At the HSE06 ΔSCF on r2SCAN+rVV10 geometries level, a surface Si atom (bonded to 3 Si, and to B of the adsorbate; level with the adsorbate-free surface's top heavy atom) beside the adsorbed product of the step Si-H* + B2H6 → Si-B2H5* + H2 on H-terminated Si(100)-(2×1) (one H per dimer atom) (surface concentration Γ = 0.85 nm⁻²) (remark: its lab check passed, but had no case like this; the product may have lower forms) shows a Si 2p3/2 core-electron binding energy (CEBE) from the adsorbate-free substrate's vacuum level on a scale anchored to one measured line of 103.95 eV and a XPS chemical shift of Si 2p3/2 from the substrate component of 0.03 eV.